Calculated properties

Al5In2Sb6As (R3m, no. 160)
functional: TASK
absorption edge at α = 10 μm⁻¹: 2.640 eV
reflectivity R(λ = 589 nm): 29.90 %
real refractive index (589 nm): 3.411
optical extinction coefficient at a wavelength of 589 nm: 0.076
real refractive index (193 nm): 1.201
optical extinction coefficient at a wavelength of 193 nm: 2.532

Pt2SnS3Se3 (P3m1, no. 156), -2.4% biaxial (0001) strain at constant perpendicular cell length
functional: GW (G0W0@PBEsol)
calculated minimum direct band gap: 1.593 eV

cubic GaV4S8, (001) plane strained biaxially by +0.75%
functional: LAK
mean density of states in a window of roughly ±0.4 eV centred on E_F: 0.658 states/eV per atom

Ni2FeMn3 (P4/mmm, no. 123)
functional: MACE-MPA-0 (machine-learned potential)
C44: 127.5 GPa
Voigt-Reuss-Hill Poisson ratio ν_VRH: 0.304